{"formula": "tetragonal RuNiSi4", "sg": "P4/mmm, no. 123", "xc": "DFT (r2SCAN)", "DOS within ~0.2 eV of E_F [states/eV per atom]": 0.347}
{"formula": "hexagonal Ti2Sn", "sg": "P6_3/mmc, no. 194", "case": "(11-20) surface, 4.7-Å-thick slab", "xc": "DFT (PBE)", "remark": "doubtful: it includes the strain energy of another functional's geometry", "surface energy σ [J m-2]": 1.30}
{"formula": "trigonal ordered MoS1.5Te0.5", "sg": "P3m1, no. 156", "case": "Se(Te), 1 out of 4", "xc": "rev-vdW-DF2", "substitutional energy [eV]": -0.98}
{"formula": "tetragonal ordered Si0.5Ge0.5C", "sg": "P-4m2, no. 115", "xc": "DFT (PBE)", "average volume per atom [A^3/atom]": 11.3}
{"formula": "cubic Cs2SnI6", "sg": "Fm-3m, no. 225", "case": "(111) surface, 13.3-Å-thick slab", "xc": "PBEsol+D3(BJ)", "remark": "doubtful: it includes the strain energy of another functional's geometry", "surface energy σ [J m-2]": 0.20}
{"formula": "hexagonal Zr6CoAl2", "sg": "P-62m, no. 189", "xc": "MACE-MPA-0 (machine-learned potential)", "average volume per atom [A^3/atom]": 20.0}
{"formula": "ZrMo3Te8", "sg": "Pm", "xc": "rVV10", "DOS within ~0.4 eV of E_F [states/eV per atom]": 0.546}
{"formula": "Zr4TiC5", "sg": "C2/m", "case": "(100) surface, 9.5 Å film", "xc": "PW91", "remark": "doubtful: it includes the strain energy of another functional's geometry", "surface energy σ [J m-2]": 3.68}